DFT results

## zinc-blende InP (F-43m), O on P's site, charge -1
HSE06 hybrid DFT results
remark: from a small supercell, whose images affect the defect strongly
distance from O to In (the 4 nearest In): 2.28 Å
stretching force constant between O and In (the 4 nearest In): 3.4 eV/Å²

## bixbyite indium sesquioxide
r2SCAN meta-GGA results
distance from O to In (the 4th nearest In): 2.23 Å
stretching force constant between O and In (the 4th nearest In): 3.3 eV/Å²